Calculated properties

ErRu₂Si₂ [I4/mmm] was studied in r²SCAN, where its erbium 5d occupation number per atom equals 1.9, its occupied Er 5d band center relative to the Fermi level equals -2.86 eV, its ruthenium 4d occupation number per atom equals 7.6, its occupied Ru 4d band center relative to the Fermi level equals -2.51 eV, its silicon 3p occupation number per atom equals 2.8 and its occupied Si 3p band center relative to the Fermi level equals -3.63 eV.

Within r²SCAN, Ti₈MnCu₃ [P4/mmm] is found to have a C_abs/V of a small sphere in water (400–700 nm) of 16 μm²/μm³ and a C_abs/V of a small sphere in water (700–1350 nm) of 4.3 μm²/μm³.

Within r²SCAN, NiRhIr₄ [P4/mmm] is found to have an Im ε_inter at ħω = 0.5 eV of 192, an Im ε_inter at ħω = 0.75 eV of 115, an Im ε_inter at ħω = 1 eV of 66, an Im ε_inter at ħω = 1.25 eV of 51, an Im ε_inter at ħω = 1.5 eV of 44 and an Im ε_inter at ħω = 2 eV of 35.

Ta₂RuPt [P4/mmm] was studied in r²SCAN, where its calculated energy gap equals 0.0 eV.

Li₄PbPdO₆ [C2] was studied in r²SCAN, where its non-SOC r2SCAN band gap equals 2.23 eV.

Within HSE, RbGdP₄O₁₂ [P2₁/c] is found to have a calculated energy gap of 7.5 eV.

C₃H₁₈N₃Na₃O₉S₃ [R-3] was studied in r²SCAN+rVV10, where its ab-plane effective electron mass equals 16 m₀ and its c-axis electron effective mass equals 45 m₀.

Rb₂MoOF₅ [I4mm] was studied in HSE, where its magnitude of the largest Mo magnetic moment within atomic spheres equals 0.45 μ_B.

Cd₂ZrSnO₆ [R3] was studied in r²SCAN, where its shortest Sn–O bond length equals 2.05 Å, its shortest Zr–O bond length equals 2.07 Å and its shortest Cd–O bond length equals 2.22 Å.

Ba7In4 [P-6m2] was studied in r²SCAN, where its logarithmic derivative of the magnetic moment with respect to volume equals 2.51 and its incompressibility K equals 18.8 GPa.

Within r²SCAN, CrNi₆Rh [Fmmm] is found to have a bulk modulus B of 199 GPa.

Rh₃Zn₈ [C2/m] was studied in r²SCAN, where its ε_1 at 633 nm equals -3.6 and its ε_2 at 633 nm equals 15.

Within r²SCAN+rVV10, AgPdTe₃ [P-1] is found to have a ρλ product along the least favorable axis of 65.4 ×10⁻¹⁶ Ω m².

RbNa₂BO₃ [Pmmn] was studied in r²SCAN+SOC, where its valence-band spin splitting equals 0.00 meV, its valence-band spin-splitting coefficient α equals 0.00 eV Å, its conduction-band spin splitting equals 0.00 meV and its spin-splitting parameter α of the conduction band equals 0.00 eV Å.

Ru-99 Mossbauer data on CuRu₂(P₂O₇)₂ [P-1] was studied in r²SCAN, where its site-averaged isomer shift δ_IS (rel. to Ru metal) equals -0.53 mm/s.

ScZnAl₂ [Cmcm] was studied in r²SCAN, where its Im ε_inter at ħω = 3 eV equals 18 and its Im ε_inter at ħω = 5 eV equals 11.

LiMnIn₄S₈ [Cm] was studied in r²SCAN, where its PDOS(E_F) of manganese 3d orbitals per eV per atom of Mn equals 0.057, its PDOS(E_F) of indium 5s orbitals per eV per atom of In equals 0.00, its PDOS(E_F) of indium 5p orbitals per eV per atom of In equals 0.001 and its PDOS(E_F) of sulfur 3p orbitals per eV per atom of S equals 0.018.

Within r²SCAN, CuCrTiS₄ [P2/m] is found to have a copper 3d occupation number per atom of 9.7, an occupied Cu 3d band center relative to the Fermi level of -2.27 eV, a chromium 3d occupation number per atom of 4.8, an occupied Cr 3d band center relative to the Fermi level of -2.71 eV, a titanium 3d occupation number per atom of 2.6 and an occupied Ti 3d band center relative to the Fermi level of -3.49 eV.

Within r²SCAN, Y₂AuZn₇ [P-4m2] is found to have an yttrium 4d occupation number per atom of 2.6, an occupied Y 4d band center relative to the Fermi level of -1.98 eV, a gold 5d occupation number per atom of 9.7, an occupied Au 5d band center relative to the Fermi level of -4.95 eV, a zinc 3d occupation number per atom of 10 and an occupied Zn 3d band center relative to the Fermi level of -7.46 eV.

Bi₄MgO₈ [P-1] was studied in r²SCAN, where its single-crystal elastic constant C11 equals 143 GPa, its single-crystal elastic constant C12 equals 67.8 GPa, its single-crystal elastic constant C13 equals 65.2 GPa, its single-crystal elastic constant C22 equals 168 GPa, its single-crystal elastic constant C23 equals 60.9 GPa and its single-crystal elastic constant C33 equals 175 GPa.

Within r²SCAN, LaYGe₂ [Amm2] is found to have a reflectance at 450 nm of 47 %, a reflectance at 550 nm of 46 %, a reflectance at 633 nm of 43 % and a reflectance at 650 nm of 43 %.

Within r²SCAN, MgZr₄ [I4/m] is found to have an E_f of 0.1 eV/atom.

Within r²SCAN+U+rVV10 shifted to the HSE06 gap, Hg₃MnS₂F₆ [P-3m1] is found to have a zero-frequency electronic refractive index of 2.03, a high-frequency dielectric constant ε_∞ of 4.11, a n at 589 nm of 2.09, an optical anisotropy Δn in the long-wavelength limit of 0.207, an optical anisotropy Δn (589 nm) of 0.232 and an Abbe coefficient of 23.

Within r²SCAN, V3Fe3Al2 [R3m] is found to have an interband absorption edge of 0.32 eV, a total solar absorptance of an opaque surface of 39 %, a visible transmittance T_vis at a film thickness of 10 nm of 9 %, a width of the hyperbolic region of 0.00 eV and an average interband ε₂ between 800 and 2500 nm of 27.

NaCu₃TiSe₄ [P-43m] was studied in r²SCAN, where its E_f equals -0.8 eV/atom.

Within r²SCAN, La₂Mn₃IrSi₄ [P-4m2] is found to have a bulk modulus B of 102 GPa.

Within r²SCAN+rVV10 shifted to the HSE06 gap, C30H30N2O16Y2 [P-1] is found to have a zero-frequency electronic refractive index of 1.72, a high-frequency dielectric constant ε_∞ of 2.95, a n at 589 nm of 1.76, an optical anisotropy Δn in the long-wavelength limit of 0.059, an optical anisotropy Δn (589 nm) of 0.067 and an Abbe coefficient of 24.

BiNiPoO6 [P-31c] was studied in r²SCAN+U, where its E_f equals -1.0 eV/atom.

Within r²SCAN+rVV10, Ca₄Rh₂CuZn [P-6m2] is found to have an unscreened free-electron (Drude) plasma energy of 3.40 eV, a minimum principal-axis bare plasma energy ħω_p,min of 3.25 eV, a lowest-energy plasmon of 8.92 eV, a −ε_1/ε_2 at 633 nm of 0.23, a total solar absorptance of an opaque surface of 43 % and a visible transmittance T_vis at a film thickness of 10 nm of 37 %.

Within r²SCAN+rVV10, 1T-nickel ditelluride [P-3m1] is found to have a colour parameter L* of 87, a CIELAB a* of -3, a b* value of 10 and a chroma C* of 11.

Within r²SCAN+rVV10, CeAg₃Cl₈ [R-3m] is found to have an occupied Cl 3p band center relative to the Fermi level of -2.74 eV.

Sb-121 Mossbauer data on Ni₆Sb₂P [P-62m] was studied in r²SCAN, where its Sb isomer shift δ (vs. InSb) equals 1.52 mm/s, its quadrupole coupling eQV_zz at the Sb site equals -4.75 mm/s, its V_zz(Sb) equals 10.8 ×10²¹ V/m² and its Sb-site field-gradient asymmetry parameter equals 0.00.